First-principles data

1. O-vacancy–2H complex near the interface of a HfO2 overlayer on Ge(001), 0.4 Å into the amorphous HfO2 from interface 1, the upper (001) face of Ge against HfO2: TASK (remark: one site in one model; one charge is only metastable; includes a wider rearrangement of the stack; the same calculation in HSE06 missed its lab check) +1/0 CTL with respect to the VBM of Ge -0.02 eV
2. a Ge vacancy near the interface of GeO2 on Ge(001), 2.1 Å into the Ge from interface 1, at a site bonded to 4 Ge: TASK (remark: one site in one model; one charge is only metastable; includes a wider rearrangement of the stack; its rebonding leaves an atom further out short of a bond; not converged with the cell's size; the same calculation in HSE06 missed its lab check) -3/-4 CTL with respect to the VBM of Ge 0.89 eV